Simulation summary

| Crystal | System | Theory | Remark | ¹⁷O quadrupolar coupling constant C_Q [MHz] | ηQ |
|---|---|---|---|---|---|
| amorphous InGaZnO4 | O atom (bonded to 3 In and 1 Zn; 2.80 Å from the defect) at an O vacancy holding two H (charge 0; as two H on metals; the missing O was bonded to 2 Ga and 1 Zn; nearest metals Ga at 1.7 Å, Ga at 1.9 Å, Zn at 2.0 Å, Zn at 3.8 Å and In at 3.9 Å) | r2SCAN meta-GGA | such values missed their lab check; a learned potential made the glass | -1.71 | 0.42 |